| crystal | case | theory | remark | ΔEB(Ti 2p3/2) relative to the substrate line [eV] |
|---|---|---|---|---|
| clean TiN(100) | surface Ti atom (bonded to 5 N, and to F of the adsorbate; 0.1 Å above the adsorbate-free surface's top heavy atom; one of 2 alike) beside reacted F2 (split into 2 × F (on Ti)), adsorbate coverage of 0.86 per nm² | RPBE ΔSCF on r²SCAN+rVV10 geometries | its lab check passed, but had no case like this; other products may be lower | 0.80 |
| clean C54-TiSi₂(001) slab | surface Ti atom (bonded to 10 Si; 2.1 Å below the surface's top heavy atom; one of 4 alike) | PBEsol ΔSCF on r²SCAN+rVV10 geometries | its lab check passed, but had no case like this; the thin slab distorts; the surface is metastable, as it has a lower form | 0.31 |